Calculated properties

Compound	Symmetry	Case	Theory	Remark	Result
Ca$_2$BiGaS$_5$	Cmc2$_1$	6 GPa	DFT-PBEsol	-	hole mass (harmonic mean over directions) 0.552 m_e
Ti$_3$SiB	Cmcm	-	r2SCAN+SOC	-	density of states within about 0.2 eV of the Fermi level 0.642 states/eV per atom
C$_{14}$H$_8$Se$_2$	Pbca	1 GPa	HSE06+D3	-	longest distance from Se to its first shell of neighbours 1.874 Å; change in volume -8.498 %
BeZn$_3$S$_3$Se	Cm	-	N12	without LO-TO splitting	highest zone-center phonon 546 cm-1